DFT results

At the HSE06-D3(BJ)//r2SCAN+rVV10 level, a full inhibitor layer of trimethoxy(propyl)silane (bound by Si(nPr)(OMe)3 + H* → SiC5H13O2* + CH4O) on amorphous SiO2 with 4.1 OH/nm² (1.45 nm² periodic slab, molecular surface concentration 2.8 nm⁻²) (remark: r2SCAN+rVV10 missed its lab check on layers' densities and losses; one patch of a glass that a learned potential made; the slab has a lower form; this layer may not form) shows an average ΔE of reaction per molecule of -0.75 eV and a reaction energy of re-inserting the least stable molecule into the layer of -0.73 eV.